Computed values

cubic Pt<sub>3</sub>Al<sub>3</sub>Sn<sub>4</sub> in Im-3m, #229 | DFT-PBE | magnetic moment 0.00 μB/atom